Simulation summary

At the r²SCAN level, a Ga atom (bonded to 4 O; 2.66 Å from the defect) at an O vacancy holding two H (charge +2; as one H on metal and a hydroxyl; the missing O was bonded to 1 In and 2 Ga; nearest metals Ga at 1.8 Å, Ga at 1.9 Å, In at 2.3 Å, Ga at 3.1 Å and Ga at 3.3 Å) in amorphous In-Ga oxide (In:Ga = 1:5) (remark: such values missed their lab check; a learned potential made the glass; the sign means little, as η is near 1) shows a ⁷¹Ga NMR quadrupolar coupling parameter C_Q of 12.3 MHz and an electric field gradient asymmetry parameter of 1.

At the LAK on r2SCAN geometries level, a Ga atom (bonded to 4 O; 3.60 Å from the defect) at interstitial H (charge -1; as a hydroxyl; nearest metals Ga at 2.4 Å, Ga at 2.5 Å, Ga at 2.6 Å, Ga at 2.6 Å and Ga at 2.9 Å) in amorphous oxide of Ga and Zn in the atomic ratio 5:1 (remark: such values missed their lab check; a learned potential made the glass; metals trap two of the electrons; includes a lasting rearrangement of the glass) shows a ⁷¹Ga NMR quadrupolar coupling parameter C_Q of 18.4 MHz.

According to HSE06 on r2SCAN geometries, a Ga atom (bonded to 4 O; to 5 O without the defect; 2.42 Å from the defect) at an O vacancy (charge 0; the missing O was bonded to 2 Ga and 1 Zn; nearest metals Zn at 1.6 Å, Ga at 1.7 Å, Ga at 2.4 Å, Ga at 3.1 Å and Ga at 3.2 Å) in amorphous oxide of Ga and Zn in the atomic ratio 2:1 (remark: such values missed their lab check; a learned potential made the glass) has a ⁷¹Ga NMR quadrupolar coupling parameter C_Q of 6.9 MHz.

According to LAK on r2SCAN geometries, a Ga atom (bonded to 4 O; 3.18 Å from the defect) at an O vacancy (charge 0; the missing O was bonded to 1 In and 2 Ga; nearest metals In at 1.6 Å, Ga at 1.7 Å, Ga at 2.4 Å, Ga at 3.2 Å and Ga at 3.7 Å) in amorphous oxide of In and Ga in the atomic ratio 1:2 (remark: such values missed their lab check; a learned potential made the glass) has a ⁷¹Ga NMR quadrupolar coupling parameter C_Q of -10.8 MHz.